| Formula | Space group | Method | Formation energy from the elements [eV per atom] |
|---|---|---|---|
| TaRuAgO5 | No. 55 | DFT (r2SCAN) | -1.71 |
| In2Cu3Sb4 | No. 123 | r2SCAN+rVV10 | 0.13 |
| Fe3Na2Si3 | No. 11 | DFT (r2SCAN) | 0.01 |
| GeMo2N4 | Amm2 | DFT (r2SCAN) | -0.41 |